First-principles data

Formula & Case & Theory & Remark & Binding energy (positive if bound) relative to 2 separate atoms of interstitial F 5.8 Å into the amorphous HfO$_{2}$, Fermi level at the CBM of amorphous La$_{2}$O$_{3}$ [eV] \\
\hline
an O vacancy with added 2 F near the interface of amorphous La2O3 on amorphous HfO2 & 0.5 Å into the amorphous HfO2 from interface 1 & r²SCAN & one site in one model; includes a wider rearrangement of the stack; not checked against measurements & 1.73 \\